{"formula": "monoclinic Al3Ga2O8", "sg": "C2/m, no. 12", "xc": "r2SCAN meta-GGA", "net magnetization [T]": 0.092, "degree of spin polarisation at the Fermi energy [%]": -100}
{"formula": "hexagonal ScTi2Zn6", "sg": "P6/mmm, no. 191", "xc": "r2SCAN meta-GGA", "R at λ = 450 nm [%]": 49, "R at λ = 550 nm [%]": 52, "R at λ = 633 nm [%]": 51, "R at λ = 650 nm [%]": 51}
{"formula": "ScHf3As4", "sg": "I4/mmm", "xc": "r2SCAN meta-GGA", "interband contribution to ε_2 at 0.5 eV": 39, "interband contribution to ε_2 at 0.75 eV": 11, "interband contribution to ε_2 at 1 eV": 7.6, "interband contribution to ε_2 at 1.25 eV": 6.6, "interband contribution to ε_2 at 1.5 eV": 6.2, "interband contribution to ε_2 at 2 eV": 8.5}
{"formula": "orthorhombic Ir2NiSi2Y", "sg": "Imma, no. 74", "xc": "r2SCAN meta-GGA", "bare Drude plasma energy [eV]": 2.92, "minimum unscreened ħω_p over polarizations [eV]": 2.75, "lowest bulk plasmon energy [eV]": 19.64, "solar energy absorption of an opaque layer [%]": 49, "fraction of daylight transmitted by a 10-nm-thick film [%]": 28, "spectral width of the hyperbolic regime [eV]": 0.00}
{"formula": "monoclinic Br4CsMnRb", "sg": "P21/m, no. 11", "xc": "r²SCAN+U+rVV10", "ΔE_f [eV per atom]": -1.71}
{"formula": "SrAg2Ga", "sg": "P63/mmc", "xc": "r2SCAN meta-GGA", "Sr 4d PDOS at E_F (states/eV/Sr atom)": 0.43, "Ag 4d PDOS at E_F (states/eV/Ag atom)": 0.064, "Ga 4s PDOS at E_F (states/eV/Ga atom)": 0.050, "Ga 4p PDOS at E_F (states/eV/Ga atom)": 0.86}
{"formula": "Cs4PaO5", "sg": "I4", "xc": "r²SCAN+rVV10", "DOS at E_F [per eV per atom]": 0.68}
{"formula": "monoclinic Ba2Cr2O13Ti4", "sg": "C2/m, no. 12", "xc": "HSE06 hybrid DFT", "calculated smallest valence-to-conduction band separation at the same k-point [eV]": 3.66}